Calculated properties

Compound	Space group	Case	Method	Remark	Result
(0 0 1)-oriented lanthanum tantalate surface	#88	11.5 Å thin film	HSEsol	-	calculated Eg^dir 5.953 eV
(1 1 0)-oriented TiRuPtAl surface	#99	11.1 Å thin film	HSE	doubtful: it includes the strain energy of another functional's geometry	surface energy per unit area 1.7 J/m^2
YPdZnGe₂	#119	Cu_Pd center, 1 of 5 replaced	DFT-LDA	-	density of states N(E) averaged over approximately EF ± 0.4 eV 0.237 states/eV per atom
δ′-niobium mononitride	-	Rh_Nb center, 1 of 18 replaced	HSE	-	substitution energy E_sub 4.0 eV
(0 1 0)-oriented Zr₂Co₂Al surface	#71	15.6 Å thin film	GGA-PBEsol	-	surface energy per unit area 2.3 J/m^2
CdAl4As4Se	R3m	-	LAK	-	calculated energy gap 2.3 eV
Ti₃TaRu₂	#123	Zr_Ta center, 1 of 4 replaced	OFR2	doubtful: it includes the strain energy of another functional's geometry	substitution energy E_sub 0.1 eV
PdNi₂InSb	#156	-	HSE	-	density of states N(E) averaged over approximately EF ± 0.2 eV 0.398 states/eV per atom
ordered W₀.₄Mo₀.₆Se₂	#8	-	rVV10	-	mean atomic volume 21 A^3/atom
(10-10)-oriented cesium magnesium iodide surface	#194	14.1 Å thin film	r²SCAN	-	ionization potential (IP) 5.5 eV
Mn₂CoNi₅	#123	Mo_Mn center (next to 12 Ni), 1 of 8 replaced	PET-OMat-S (machine-learned potential)	-	substitution energy E_sub 0.1 eV
Hf₄GeC₂P	#187	-	HSE	-	density of states N(E) averaged over approximately EF ± 0.4 eV 0.249 states/eV per atom